Al₅PAsSb₃ (112̄0) in R3m, #160, t_film = 8.4 Å by DFT (r2SCAN) => conduction band minimum below the vacuum level 4.12 eV
Zn₂CdSTe₂ (100) in Imm2, #44, t_film = 12.6 Å by HISS+SOC => conduction band minimum below the vacuum level 3.49 eV
TcKRb₂O₄ (100) in I4̄, #82, t_film = 6.3 Å by DFT (r2SCAN) => conduction band minimum below the vacuum level 1.84 eV
AlAuS₂ (001) in C2/c, #15, t_film = 8.8 Å by DFT-PBEsol => conduction band minimum below the vacuum level 3.93 eV
MgCu2SiSe3Te in Cm, (010) surface, 4.1 Å film by PBEsol+U => conduction band minimum below the vacuum level 3.81 eV
Ga₅InTe₄S₂ in Cm, #8, freestanding sheet, 1 ML by HISS (remark: doubtful) => conduction band minimum below the vacuum level 3.49 eV
MgMnBi2S4Br2 in C2/m, (010) surface, 7.8 Å film by DFT (r2SCAN) (remark: not the ground state) => conduction band minimum below the vacuum level 3.91 eV
potassium difluoroiodate (100) in Pca2₁, #29, t_film = 4.1 Å by DFT (r2SCAN) => conduction band minimum below the vacuum level 2.60 eV
digallium pentatelluride (101) in I4/m, #87, t_film = 15.4 Å by hybrid DFT (HSE06) => conduction band minimum below the vacuum level 4.10 eV
Ge₂STe (100) in P2₁/m, #11, t_film = 11.5 Å by DFT (r2SCAN) => conduction band minimum below the vacuum level 3.53 eV
ScBiSb2Se6, sheet by DFT (LDA) (remark: doubtful) => conduction band minimum below the vacuum level 4.78 eV
InSeF in C2/m, #12, freestanding sheet, 1 ML by DFT (LDA) => conduction band minimum below the vacuum level 4.48 eV
In3P2As in Pmn21, (100) surface, 10.5 Å film by DFT (LDA) => conduction band minimum below the vacuum level 4.31 eV
Hf2ZrS2Se4, neutral Hf vacancy in a sheet, 27-atom cell by hybrid DFT (HSE06) (remark: doubtful: the cell, or its vacuum, may be too small for this result) => conduction band minimum below the vacuum level 6.10 eV
alpha-PbO2-type stannic oxide (110) in Pbcn, #60, t_film = 3.7 Å by DFT-PBEsol => conduction band minimum below the vacuum level 6.00 eV; vs experiment: SnO2 (P42/mnm): electron affinity = 4.8 eV
Sn₂Te₅ (010) in C2/m, #12, t_film = 8.6 Å by DFT (r2SCAN) => conduction band minimum below the vacuum level 4.08 eV